With PBEsol ΔSCF on r²SCAN+rVV10 geometries, we obtain for an N atom (in C2H8NOSi; bonded to 2 C and Si) of the adsorbed product of the step O-SiH(NMe2)2* + H2O → O-SiH(NMe2)(OH)* + HNMe2 (earlier: SiH(NMe2)3 binds at O-H and loses NMe2 as HNMe2) on amorphous SiO2 bearing 4.1 OH groups per square nanometer (surface coverage 0.69 nm⁻²) (remark: its lab check passed, but had no case like this; one small patch, and a learned potential made the glass; the surface is metastable, as it has a lower form; the product may have lower forms) a binding energy E_b of the nitrogen 1s level with respect to the vacuum level of the surface without adsorbates (calibrated to one measured line) of 404.28 eV.